First-principles data

| Crystal | Space group | System | Theory | Calculated smallest direct gap [eV] | experimental value |
|---|---|---|---|---|---|
| PbSe | Fm3̄m, No. 225 | lattice parameters set to BaSe values | HSE06@PBE | 1.197 | unstrained PbSe (rocksalt, Fm-3m): smallest direct gap = 0.29 eV (300 K, direct) |
| InAlP2 | P3m1 | - | DFT (PBEsol) | 1.555 | Al0.5In0.5P (alloy, F-43m): smallest direct gap = 2.61 eV (film, 6e+17 carriers per cm³, p-type cladding layer in laser structure, photoreflectance) |
| zinc-blende GaAs | F4̄3m, No. 216 | shear strain of +0.75% between the [110] and [001] directions | rVV10 | 0.189 | unstrained GaAs (F-43m): band gap = 1.4 eV (300 K) |
| AlBPSb | P3m1, No. 156 | lattice parameters set to GaBPSb values | HSEsol | 1.873 | - |
| zinc-blende CdSe | F-43m | at 1 GPa | hybrid DFT (HSE06) | 1.281 | CdSe (sphalerite, F-43m) at ambient pressure: band gap = 1.7 eV (300 K, direct) |
| SrFBr | P4/nmm, No. 129 | lattice parameters set to SrFCl values | HSE06@PBE | 6.155 | - |
| Al₂BAs₃ | P3m1, No. 156 | shear strain of +3.6% between the [11̄00] and [0001] directions | rSCAN | 0.588 | - |
| cubic Cs₂AgInCl₆ | - | - | PBE0@PBE | 3.184 | - |